Computed values

Li2SiSe3 (Cmc2_1, No. 36) was studied in DFT (PBEsol), where its electron effective mass equals 0.53 m_e.
ordered WS1.5Se0.5 (Cm, No. 8) was studied in optB88-vdW, where its hole mass (harmonic mean over directions) equals 0.735 m_e.
Within PET-OMat-S (machine-learned potential), Rh substituting for Co in HfIrCoIn (F-43m) (1 in 8) is found to have a substitution energy of -0.93 eV.
NiAsO4 (I41md) was studied in PBEsol+DMFT, where its largest lasting moment of a d shell in the paramagnet equals 0.808 μB, its largest instantaneous moment of a d shell equals 1.402 μB and its mass enhancement of the quasiparticles equals 3.109.
Within MACE-MPA-0 (machine-learned potential), LuNiIn (P-62m) is found to have a volume of 19.5 Å³/atom.
Sc3Rh4Ga (R-3m, No. 166) was studied in r²SCAN+SOC (remark: doubtful: the average over energy may be far from the value at the Fermi level itself, and can even change the other way), where its density of states within about 0.4 eV of the Fermi level equals 0.302 states/eV per atom.
Within HISS, the (100) surface of Nb3MoCN2 (Immm) (8.7 Å film) is found to have a work function of 3.16 eV.
Within DFT (r2SCAN), a neutral Ag vacancy (6-fold site) in CsAgCl3 (I4/mmm) (40-atom cell) is found to have a density of states within about 0.4 eV of the Fermi level of 0.272 states/eV per atom.
V(Ti)⁰ (site 3 of 3) in Ti5MoZn4 (P4/mmm, No. 123) (calculated in a cell of 40 atoms) was studied in r²SCAN+rVV10+SOC, where its density of states within about 0.4 eV of the Fermi level equals 0.826 states/eV per atom.
Within DFT (r2SCAN), La3AlO (Cmcm, No. 63) is found to have a lattice constant a of 3.881 Å, a lattice constant b of 13.05 Å and a lattice constant c of 10.22 Å.
dimolybdenum carbide (I4/mcm, No. 140) was studied in hybrid DFT (HSE06), where its volume equals 11.5 Å³/atom.
Within rVV10, KOsOCl4 (C2/m, No. 12) (remark: doubtful) is found to have a largest spin moment on one atom of 0.402 μB.
TaSe2H (R3m, No. 160) was studied in rev-vdW-DF2, where its hole mass (harmonic mean over directions) equals 1.126 m_e.
Within DFT (LDA), Ni3Pd2Ag3 (C2, No. 5) is found to have a magnetic moment of 0.20 μB/atom.
Within DFT (r2SCAN), Nb5Si3 (Fmmm) is found to have a lattice constant a of 9.308 Å, a lattice constant b of 9.319 Å and a lattice constant c of 11.88 Å.
BaRh2Zn(11-20) (R-3m, No. 166) (8.8 Å thick film) was studied in HSEsol (remark: doubtful: it includes the strain energy of another functional's geometry), where its surface energy equals 1.17 J/m2.